When a Zn atom (bonded to 4 O at 1.91 to 2.12 Å) in amorphous InGaZnO4 of low density (5.53 g/cm³) (defect-free, quenched sample 3) is calculated with r²SCAN with semicore states (remark: such values missed their lab check; a learned potential made the glass), the nuclear quadrupole coupling constant C_Q of ⁶⁷Zn is 22.8 MHz.